MgPd<sub>2</sub>Ga in P4/mmm, no. 123
functional: TM
remark: doubtful: it relaxed to a cell whose proportions differ from the given one's by over 8%
calculated bandgap energy: 0.00 eV

Ba<sub>2</sub>ZnO<sub>2</sub>ClBr in I4mm, no. 107
functional: vdW-DF-C09
calculated bandgap energy: 1.69 eV

Cd<sub>2</sub>Zn<sub>2</sub>S<sub>3</sub>Te in Amm2, no. 38, at 4 GPa
functional: BLYP
calculated bandgap energy: 0.22 eV

platinum digermanide in Pnnm, no. 58, +1% biaxial strain in the (001) plane
functional: PBEsol
calculated bandgap energy: 0.00 eV
experimental value: unstrained PtGe2 (Pnnm): band gap 0 eV (metallic, no gap)

Hf3VC4 in I4/mmm, on the lattice of Hf3TaC4
functional: PBEsol
calculated bandgap energy: 0.00 eV

Zr<sub>2</sub>TiS<sub>3</sub>H<sub>3</sub>Br<sub>3</sub> in Cm, no. 8
functional: rev-vdW-DF2
calculated bandgap energy: 1.37 eV

SrLaAu<sub>2</sub>P<sub>2</sub> in P-3m1, no. 164, -2.4% uniaxial strain along [11-20]
functional: r²SCAN
calculated bandgap energy: 0.00 eV

V2Co in I4/mcm
functional: HSE03
calculated bandgap energy: 0.00 eV

CuAl2-type CuIn<sub>2</sub>
functional: sX-LDA
calculated bandgap energy: 0.00 eV

TaSi<sub>2</sub>C<sub>3</sub> in P3m1, no. 156
functional: HSE06
calculated bandgap energy: 0.00 eV

LuTiGa in P4/nmm, no. 129
functional: PBEsol
calculated bandgap energy: 0.00 eV

NbIrCu<sub>4</sub> in F-43m, no. 216
functional: LDA
calculated bandgap energy: 0.00 eV

Mg4SSe3 in Pm-3m, at 3 GPa
functional: HSE06
calculated bandgap energy: 2.88 eV

CsGaPH in P3m1, no. 156
functional: PBEsol
calculated bandgap energy: 1.33 eV

RbIrS<sub>2</sub> in R-3m, no. 166, on the lattice of CsIrS2
functional: SCAN
calculated bandgap energy: 1.44 eV

Ti3Ta2NbCu3Ru3 in Cmm2
functional: PBEsol
calculated bandgap energy: 0.00 eV

Ti<sub>2</sub>ZnSi in P4/mmm, no. 123
functional: PBEsol
calculated bandgap energy: 0.00 eV

thallium(I) tungstate in I-42m, no. 121
functional: rMGGAC
calculated bandgap energy: 2.69 eV

CaSc<sub>2</sub>TiO<sub>6</sub> in R3, no. 146
functional: HSE06
calculated bandgap energy: 5.21 eV

hexagonal cadmium(II) sulfide, -0.5% uniaxial strain along [1-100]
functional: HSE06
calculated bandgap energy: 1.97 eV
experimental value: unstrained CdS (P63mc): band gap 2.53 eV (298 K)

Au<sub>8</sub>OF<sub>6</sub> in R-3, no. 148
functional: r2SCAN+D3(BJ)-ATM
calculated bandgap energy: 0.00 eV

PtPd<sub>3</sub>Mn<sub>4</sub> in I4/mmm, no. 139
functional: LDA
calculated bandgap energy: 0.00 eV

TiRu2RhAl2 in Cmmm, +1.2% uniaxial strain along [010]
functional: AM05
calculated bandgap energy: 0.00 eV

MoW<sub>3</sub>O<sub>8</sub> in Pm-3m, no. 221
functional: HISS
calculated bandgap energy: 2.80 eV

MnPtF6 in R-3
functional: LDA
calculated bandgap energy: 1.32 eV

K<sub>2</sub>ZnGeCl<sub>6</sub> in R3, no. 146
functional: HISS
calculated bandgap energy: 5.34 eV

In<sub>2</sub>Al<sub>3</sub>P<sub>4</sub>Sb in R3m, no. 160, +2% biaxial strain in the (11-20) plane, other dimensions held
functional: DSH
calculated bandgap energy: 1.00 eV

Be2HgZnSe4 in Cm, +5.4% shear strain between [100] and [010]
functional: GLLB-SC
calculated bandgap energy: 2.02 eV

HfTiSi2O8 in I-4m2
functional: DD-r2SCANH
calculated bandgap energy: 4.89 eV

MgInAlTe<sub>4</sub> in I-4, no. 82, +2% uniaxial strain along [100]
functional: PBEsol+D3
calculated bandgap energy: 1.16 eV

MgTaN<sub>2</sub> in I4<sub>1</sub>/amd, no. 141
functional: r²SCAN
calculated bandgap energy: 0.00 eV

AlInN2 in P-4m2
functional: HSE06
calculated bandgap energy: 2.27 eV
experimental value: Al0.5In0.5N (alloy, wurtzite, P63mc): optical gap 2.56 eV (film, sputtered on sapphire, degenerate n-type 10^20-10^21 cm-3, Burstein-Moss shifted)